Compound	Symmetry	Theory	Result
K2Yb2BiAs	P4mm	r2SCAN+rVV10	electron DOS effective mass 0.70 m_e; effective density of states in the conduction band at 300 K 1.5e+19 cm^-3; energy separation to the next conduction band 0.25 eV; energy spacing of the two uppermost valence bands 0.00 eV
Cu2ZnSiTe2Se2	C2	r2SCAN shifted to the HSE06 gap	n at 589 nm along the indicatrix axis 7° from the crystallographic c axis 3.33; index of refraction along b at a wavelength of 589 nm 3.36; principal refractive index at 589 nm (axis close to the bc-plane normal) 3.55